DFT results

- transition state of the gas-phase silylation WH2Cp2 + SiH2Cl2 → WH(SiHCl2)Cp2 + H2, singlet path: ωB97X-D3(BJ) H-H distance (forming bond) 1.20 Å, H-H Mayer bond order (forming bond) 0.26
- bimolecular oxidative-addition reaction between Ru(C6H6)(g) and H2(g) producing RuH2(C6H6)(g): ωB97X-D3(BJ) H-H distance (reacting bond in the second reactant) 0.76 Å, H-H Mayer bond order (reacting bond in the second reactant) 1.00
- transition state of the gas-phase reaction MoH2Cp2 + Si(OH)2(OSiH3)2 → MoH(OSi(OH)(OSiH3)2)Cp2 + H2, singlet path; second reactant: a molecular model of a geminal silanol; surface modeled: silica: ωB97X-D3(BJ) H-H distance (forming bond) 0.79 Å, H-H Mayer bond order (forming bond) 0.78
- an intermediate of the gas-phase oxidative addition Rh(CH2CHCH2)(CO)2 + H2 → RhH2(CH2CHCH2)(CO)2, singlet, with both the old and the new bonds: ωB97X-D3(BJ) H-H distance (bond that the reaction breaks) 0.87 Å, H-H Mayer bond order (bond that the reaction breaks) 0.64, Rh-H distance (shorter bond that the reaction forms) 1.76 Å, Rh-H Mayer bond order (shorter bond that the reaction forms) 0.35, Rh-H distance (longer bond that the reaction forms) 1.77 Å, Rh-H Mayer bond order (longer bond that the reaction forms) 0.33
- the transition state of the gas-phase protolysis AlH(CH3)2 + H2O2 → Al(CH3)2(OOH) + H2, singlet path: ωB97X-D3(BJ) H-H distance (forming bond) 1.09 Å, H-H Mayer bond order (forming bond) 0.40
- the transition state of the gas-phase oxidative addition Pt(CH3)2(CO) + H2 → PtH2(CH3)2(CO), triplet path, step 1 of 2: ωB97X-D3(BJ) H-H distance (bond that the reaction breaks) 0.77 Å, H-H Mayer bond order (bond that the reaction breaks) 0.88, Pt-H distance (shorter bond that the reaction forms) 2.29 Å, Pt-H Mayer bond order (shorter bond that the reaction forms) 0.10, Pt-H distance (longer bond that the reaction forms) 2.30 Å, Pt-H Mayer bond order (longer bond that the reaction forms) 0.10
- the gas-phase reaction HF + SiH(OSiH3)3 → H2 + SiF(OSiH3)3, second reactant: a molecular model of a hydride; surface modeled: silica: ωB97X-D3(BJ) H-H distance (new bond in the first product) 0.76 Å, H-H Mayer bond order (new bond in the first product) 1.00, Si-F distance (new bond in the second product) 1.58 Å, Si-F Mayer bond order (new bond in the second product) 1.22, Hirshfeld charge on the Si at the reaction site in the second product 0.63 e
- gas-phase abstraction pathway from SiH4 + H to SiH3 + H2: ωB97X-D3(BJ) H-H distance (new bond in the second product) 0.76 Å, H-H Mayer bond order (new bond in the second product) 1.00